gas-phase reaction Al(CH3)2Br → Al(CH2)Br + CH4 by CCSD(T)//PBE0-D3(BJ) (remark: not checked against measurements) → ΔHr(T = 298 K) 277.2 kJ mol⁻¹
the gas-phase ligand exchange Ti(N(CH3)2)4 + AlH3 → TiH(N(CH3)2)3 + AlH2(N(CH3)2) by ωB97X-D3(BJ) → d(Ti–H) of the new bond in the first product 1.73 Å, first-product Mayer bond order for the newly created Ti–H bond 0.92, Ti Hirshfeld charge (first product) 0.43 e, r_Al–N (new bond in product 2) 1.77 Å, Mayer bond order of the second product's new aluminum–nitrogen bond 1.20, Hirshfeld atomic charge of Al in the second reaction product 0.49 e
oxygen vacancy in amorphous indium–gallium–zinc oxide (In:Ga:Zn atomic ratio 2:1:1), 171-atom supercell, sample 1, EF at the CBM, referenced to ½O2 by DD-PBE0 (remark: a learned potential made the glass; not checked against measurements) → minimum formation energy among the sites for charge 0 2.49 eV
near-interface As dangling-bond trap with Al, Ga and In back bonds (one of each) for Al2O3 on As-terminated In0.5Ga0.5As(001), 1.1 Å into the In0.5Ga0.5As from interface 1, the upper As-terminated (001) face of In0.5Ga0.5As against Al2O3, total charge 0, reaction: As-H → bare As + H on a nearby anion by r2SCAN + transition-state theory with a kT/h prefactor (remark: one path at one site in one model; not checked against measurements) → log10 kf (kf in s⁻¹, ZPE-corrected) at 125 °C 3.2, log10 kf (kf in s⁻¹, ZPE-corrected) at 400 °C 7.4
Rh interstitial in a-Ru80P20, largest-void insertion with ionic relaxation, mean of the per-site values by r2SCAN (remark: not checked against measurements; a learned potential made the glass; some hops don't start from their lowest state; other atoms move most in some hops; some hops end in hardly any well) → transition-state solution energy for the easiest hop, relative to bulk rhodium 1.57 eV
Ni(tmeda)Cl2 adsorbed on Ni/Si-terminated NiSi(111) precovered with 2.6 Si per nm², 1.54 nm² cell, tmeda: tetramethylethylenediamine by optB88-vdW//rev-vdW-DF2 (remark: the same calculation in rev-vdW-DF2 missed its lab check on clean surfaces; an adsorbed state may be short-lived) → E_ads (negative if bound) -2.02 eV
monoclinic (P21/c) HfO2 with Cd on 9.38% of the cation sites and compensating vacancies on 4.69% of the O sites, stress-free, one quasi-random Hf29Cd3O61 cell by r2SCAN+rVV10 → angle between the a and c axes of the monoclinic cell (β) 99.0 deg, crystal volume per cation-sublattice site 34.58 Å³
a free-standing (110) film of 4 cation layers cut from tetragonal (P42/nmc) Hf0.5Zr0.5O2, indexed on a 3.6 × 3.6 × 5.2 Å cell, Hf and Zr in alternate planes, with 2 H2O taken up on each face per 26 Å² cell by LDA on r2SCAN+rVV10 geometries (remark: not checked against measurements) → total energy referenced to the bulk monoclinic (P21/c) crystal and isolated H2O molecules at T = 0 K -181.0 meV per cation, parent bulk phase energy with the monoclinic (P21/c) bulk set to zero 84.7 meV per cation